With r2SCAN meta-GGA, we obtain for monoclinic Pb2GaNbO6 (No. 8) a hole effective mass in the heaviest direction of 1.66 m_e, an energy separation to the next band at the valence band maximum of 0.66 eV, a minimum energy separation to the next conduction band for states near the CBM of 0.30 eV, a minimum splitting between the top two valence bands near the VBM of 0.23 eV, an absolute CBM offset between spin channels of 0.00 eV and a depth of the highest opposite-spin valence state below the valence band maximum of 0.00 eV.

With r2SCAN meta-GGA, we obtain for KCuO (Cmcm) (remark: or more) a hole effective mass in the heaviest direction of 50 m_e.

Calculations on MnGeP2 chalcopyrite with r²SCAN+rVV10 yield a hole effective mass in the heaviest direction of 2.10 m_e, an energy separation to the next band at the valence band maximum of 0.00 eV, a minimum energy separation to the next conduction band for states near the CBM of 0.11 eV and a minimum splitting between the top two valence bands near the VBM of 0.00 eV.

In experiments on GaSe (phase not stated), the hole mass is 0.5 m_e (density-of-states, approximate value, p-type, Hall constant). Calculations on 3R-GaSe with r²SCAN+rVV10 yield a hole effective mass in the heaviest direction of 1.59 m_e, an energy separation to the next band at the valence band maximum of 1.30 eV, a minimum energy separation to the next conduction band for states near the CBM of 0.56 eV, a minimum splitting between the top two valence bands near the VBM of 1.21 eV and an average in-plane electron effective mass of 0.24 m_e.

Calculations on orthorhombic ZnAlSbSe (No. 31) with r²SCAN+rVV10 yield a hole effective mass in the heaviest direction of 9.20 m_e, a m*_DOS,h of 0.81 m_e, an energy separation to the next band at the valence band maximum of 1.09 eV, a minimum splitting between the top two valence bands near the VBM of 0.51 eV and an average effective mass of the heavier carrier of 0.32 m_e.

With r2SCAN meta-GGA, we obtain for ZrCuSiAs-type LaMnAsO (No. 129) a hole effective mass in the heaviest direction of 13.1 m_e, an energy separation to the next band at the valence band maximum of 0.00 eV, a minimum energy separation to the next conduction band for states near the CBM of 0.00 eV and a minimum splitting between the top two valence bands near the VBM of 0.00 eV.

Calculations on monoclinic LiCaFeN2 (No. 14) with r2SCAN meta-GGA yield a hole effective mass in the heaviest direction of 3.86 m_e, an energy separation to the next band at the valence band maximum of 0.20 eV, a minimum energy separation to the next conduction band for states near the CBM of 0.00 eV, a minimum splitting between the top two valence bands near the VBM of 0.00 eV, an absolute CBM offset between spin channels of 0.00 eV and a depth of the highest opposite-spin valence state below the valence band maximum of 0.00 eV.

Calculations on cubic PbBr2 (No. 225) with r2SCAN meta-GGA yield a hole effective mass in the heaviest direction of 1.14 m_e, an energy separation to the next band at the valence band maximum of 0.20 eV, a minimum energy separation to the next conduction band for states near the CBM of 0.79 eV, a minimum splitting between the top two valence bands near the VBM of 0.03 eV, an average effective mass of the heavier carrier (r2SCAN) of 1.14 m_e and an average effective mass m* of the heavier carrier relative to that of the lighter carrier, calculated with r²SCAN of 2.75.

Calculations on tetragonal KAuTe2 (No. 127) with r²SCAN+rVV10 (remark: or more) yield a hole effective mass in the heaviest direction of 50 m_e.

Calculations on trigonal TeS (No. 154) with r2SCAN meta-GGA yield a hole effective mass in the heaviest direction of 0.99 m_e, an energy separation to the next band at the valence band maximum of 0.87 eV, a minimum energy separation to the next conduction band for states near the CBM of 0.46 eV, a minimum splitting between the top two valence bands near the VBM of 0.46 eV and a hole Fermi surface complexity factor of 4.8.

With r2SCAN meta-GGA, we obtain for tetragonal CuAlGeSiAs4 (No. 82) a hole effective mass in the heaviest direction of 0.40 m_e, an energy separation to the next band at the valence band maximum of 0.00 eV, a minimum energy separation to the next conduction band for states near the CBM of 0.22 eV, a minimum splitting between the top two valence bands near the VBM of 0.00 eV and an average effective mass of the heavier carrier of 0.50 m_e.

With r2SCAN meta-GGA, we obtain for monoclinic LiBiO2 (No. 13) a hole effective mass in the heaviest direction of 4.01 m_e, an energy separation to the next band at the valence band maximum of 0.13 eV, a minimum energy separation to the next conduction band for states near the CBM of 0.01 eV and a minimum splitting between the top two valence bands near the VBM of 0.00 eV.

With a calculation of effective masses (r²SCAN on HSE06's structure, without spin-orbit coupling), we obtain for rhombohedral B3PS2 (No. 160) a hole effective mass in the heaviest direction of 1.63 m_e, an energy separation to the next band at the valence band maximum of 0.09 eV, a minimum energy separation to the next conduction band for states near the CBM of 0.84 eV, a minimum splitting between the top two valence bands near the VBM of 0.00 eV, an absolute CBM offset between spin channels of 0.00 eV and a depth of the highest opposite-spin valence state below the valence band maximum of 0.00 eV.

Calculations on alpha-CsPbI3 (No. 221) with r2SCAN meta-GGA yield a hole effective mass in the heaviest direction of 0.172 m_e and an energy separation to the next band at the valence band maximum of 0.93 eV.

With r2SCAN meta-GGA, we obtain for wurtzite-derived Zn3WN4 a hole effective mass in the heaviest direction of 1.76 m_e, an energy separation to the next band at the valence band maximum of 0.52 eV, a minimum energy separation to the next conduction band for states near the CBM of 0.00 eV, a minimum splitting between the top two valence bands near the VBM of 0.42 eV, an average effective mass of the heavier carrier of 1.55 m_e and a heavier-to-lighter carrier mean effective mass ratio of 1.30.

Calculations on GaGeSe (P-3m1) with r2SCAN meta-GGA yield a hole effective mass in the heaviest direction of 0.79 m_e, an energy separation to the next band at the valence band maximum of 0.01 eV, a minimum energy separation to the next conduction band for states near the CBM of 1.15 eV, a minimum splitting between the top two valence bands near the VBM of 0.00 eV and a mean in-plane me* (r²SCAN) of 0.13 m_e.

Calculations on tetragonal LiPbO(OH) (No. 129) with r2SCAN meta-GGA yield a hole effective mass in the heaviest direction of 45.34 m_e, an energy separation to the next band at the valence band maximum of 0.36 eV, a minimum energy separation to the next conduction band for states near the CBM of 0.10 eV, a minimum splitting between the top two valence bands near the VBM of 0.04 eV and a ⟨mh*⟩ parallel to the layers (r²SCAN) of 0.49 m_e.

Calculations on perovskite YGaO3 with r2SCAN meta-GGA yield a hole effective mass in the heaviest direction of 7.41 m_e, an energy separation to the next band at the valence band maximum of 0.07 eV, a minimum energy separation to the next conduction band for states near the CBM of 1.67 eV, a minimum splitting between the top two valence bands near the VBM of 0.00 eV, an absolute CBM offset between spin channels of 0.00 eV and a depth of the highest opposite-spin valence state below the valence band maximum of 0.00 eV.

Calculations on SrSnO3 (Imma) with r2SCAN meta-GGA yield a hole effective mass in the heaviest direction of 3.25 m_e, an energy separation to the next band at the valence band maximum of 0.54 eV, a minimum energy separation to the next conduction band for states near the CBM of 3.79 eV and a minimum splitting between the top two valence bands near the VBM of 0.14 eV.

Calculations on CaYAlO4 (Cmcm) with r2SCAN meta-GGA (remark: or more) yield a hole effective mass in the heaviest direction of 50 m_e.

With r2SCAN meta-GGA, we obtain for orthorhombic Mg2SnO4 (No. 55) a hole effective mass in the heaviest direction of 3.98 m_e, an energy separation to the next band at the valence band maximum of 0.28 eV, a minimum energy separation to the next conduction band for states near the CBM of 1.91 eV and a minimum splitting between the top two valence bands near the VBM of 0.15 eV.

Calculations on CdSnI4 (Pmma) with r2SCAN meta-GGA yield a hole effective mass in the heaviest direction of 1.05 m_e, an energy separation to the next band at the valence band maximum of 0.50 eV, a minimum energy separation to the next conduction band for states near the CBM of 0.32 eV, a minimum splitting between the top two valence bands near the VBM of 0.39 eV and a mean in-plane me* (r²SCAN) of 0.18 m_e.

Calculations on HgZnGeSe4 (I-4) with r²SCAN+rVV10 yield a hole effective mass in the heaviest direction of 0.86 m_e, an energy separation to the next band at the valence band maximum of 0.00 eV, a minimum energy separation to the next conduction band for states near the CBM of 1.28 eV, a minimum splitting between the top two valence bands near the VBM of 0.00 eV and a m*_max (electrons and holes, all directions) of 0.86 m_e.

Calculations on orthorhombic Ag3PSe4 (No. 31) with r2SCAN meta-GGA yield a hole effective mass in the heaviest direction of 6.33 m_e, an energy separation to the next band at the valence band maximum of 0.12 eV, a minimum energy separation to the next conduction band for states near the CBM of 0.70 eV, a minimum splitting between the top two valence bands near the VBM of 0.00 eV and an average effective mass of the heavier carrier of 1.14 m_e.

With r2SCAN meta-GGA, we obtain for monoclinic Ba2ThMn2As4 (No. 12) a hole effective mass in the heaviest direction of 2.18 m_e, an energy separation to the next band at the valence band maximum of 0.64 eV, a minimum energy separation to the next conduction band for states near the CBM of 0.75 eV and a minimum splitting between the top two valence bands near the VBM of 0.06 eV.

With r²SCAN+rVV10, we obtain for B2SeS (P63mc) a hole effective mass in the heaviest direction of 1.58 m_e, an energy separation to the next band at the valence band maximum of 0.99 eV, a minimum energy separation to the next conduction band for states near the CBM of 0.00 eV, a minimum splitting between the top two valence bands near the VBM of 0.89 eV and a limited DOS effective mass of electrons of 2.47 m_e.

Calculations on tetragonal K2SrTa2O7 (No. 139) with a calculation of effective masses (r²SCAN on HSE06's structure, without spin-orbit coupling) yield a hole effective mass in the heaviest direction of 43.67 m_e, an energy separation to the next band at the valence band maximum of 0.04 eV, a minimum energy separation to the next conduction band for states near the CBM of 0.10 eV and a minimum splitting between the top two valence bands near the VBM of 0.00 eV.

Calculations on CaY2H4O2 (Imm2) with r2SCAN meta-GGA yield a hole effective mass in the heaviest direction of 2.60 m_e, a m*_DOS,h of 0.86 m_e, an energy separation to the next band at the valence band maximum of 1.29 eV and a minimum splitting between the top two valence bands near the VBM of 1.18 eV.

Calculations on monoclinic BiCl (No. 12) with r²SCAN+rVV10 yield a hole effective mass in the heaviest direction of 1.03 m_e, an energy separation to the next band at the valence band maximum of 0.27 eV, a minimum energy separation to the next conduction band for states near the CBM of 0.25 eV, a minimum splitting between the top two valence bands near the VBM of 0.17 eV and an average effective mass of the heavier carrier of 0.44 m_e.

With r2SCAN meta-GGA, we obtain for CuAl2SbSe2 (Cmc21) a hole effective mass in the heaviest direction of 3.00 m_e, an energy separation to the next band at the valence band maximum of 0.43 eV, a minimum energy separation to the next conduction band for states near the CBM of 0.14 eV, a minimum splitting between the top two valence bands near the VBM of 0.29 eV and an average effective mass of the heavier carrier of 0.38 m_e.

With r²SCAN+rVV10, we obtain for cubic Lu2MgSe4 (No. 227) a hole effective mass in the heaviest direction of 0.89 m_e, an energy separation to the next band at the valence band maximum of 0.00 eV, a minimum energy separation to the next conduction band for states near the CBM of 0.51 eV, a minimum splitting between the top two valence bands near the VBM of 0.00 eV and an average effective mass of the heavier carrier of 0.89 m_e.

With r²SCAN+rVV10, we obtain for orthorhombic Rb2Ni3Se4 (No. 69) a hole effective mass in the heaviest direction of 35.68 m_e, an energy separation to the next band at the valence band maximum of 0.44 eV, a minimum energy separation to the next conduction band for states near the CBM of 0.45 eV, a minimum splitting between the top two valence bands near the VBM of 0.27 eV and an average effective mass of the heavier carrier of 1.48 m_e.